## Heusler TiCo2Mn (Fm-3m, cubic)
DFT-PBE results
Debye temperature (elastic): 473.7 K

## TaP (I41md, tetragonal)
PET-OMat-S (machine-learned potential) results
Debye temperature (elastic): 427.4 K

## BaPdO2 (P4/mmm, tetragonal)
MACE-MPA-0 (machine-learned potential) results
Debye temperature (elastic): 319.2 K

## RuCoAl2 (P4/mmm, tetragonal)
DFT (LDA) results
Debye temperature (elastic): 585.1 K